Calculated properties

A Zn atom (bonded to 5 O; to 4 O without the defect; 3.95 Å from the defect) at an O vacancy holding one H (charge -1; as H on metal; the missing O was bonded to 3 In and 1 Ga; nearest metals Ga at 2.0 Å, In at 2.2 Å, In at 2.3 Å, In at 2.7 Å and In at 3.0 Å) in a-InGaZnO$_{4}$ (low density, 5.53 g/cc) was studied in HSE06 on r2SCAN geometries (remark: such values missed their lab check; a learned potential made the glass; metals trap two of the electrons, and in HSE06 such forms are almost never as stable as charge +1; the sign means little, as η is near 1), where its electric quadrupole interaction constant C_Q(⁶⁷Zn) equals 24.5 MHz.